Computed values

GGA-PBEsol gives orthorhombic WNbO4 (Cmmm) (at a pressure of 6 GPa) a DOS within ~0.2 eV of EF of 0.473 states/eV per atom. r2SCAN meta-GGA gives TaCrN2 (P-3m1) a DOS within ~0.2 eV of EF of 0.290 states/eV per atom, an average vF of 4.762 10⁵ m/s, a spin polarisation in the vicinity of the Fermi level of 5.76 % and a maximum atom-resolved spin moment of 2.790 μB. DFT-LDA gives tetragonal TaTiPb2O6 (P4/mmm) a DOS within ~0.2 eV of EF of 0.291 states/eV per atom. GGA-PBE gives TaAs (F-43m) a DOS within ~0.2 eV of EF of 1.224 states/eV per atom, an average vF of 2.784 10⁵ m/s and an energy per atom referenced to the I41md structure of 1054 meV per atom. vdW-DF-cx predicts that orthorhombic Sn8CuAu (C222) (+1.6% [010] uniaxial strain) (remark: doubtful) has a DOS within ~0.2 eV of EF of 0.466 states/eV per atom. LDA (VWN) gives monoclinic PtTaSe4 (P2/m) a DOS within ~0.2 eV of EF of 0.546 states/eV per atom. revPBE predicts that tetragonal ZrFe2BaO6 (P4/mmm) has a DOS within ~0.2 eV of EF of 0.529 states/eV per atom, a spin polarisation in the vicinity of the Fermi level of -63.28 % and a maximum atom-resolved spin moment of 2.334 μB. r2SCAN meta-GGA predicts that tetragonal Al2CuRh (P4/mmm) has a DOS within ~0.2 eV of EF of 0.288 states/eV per atom and an average vF of 7.534 10⁵ m/s.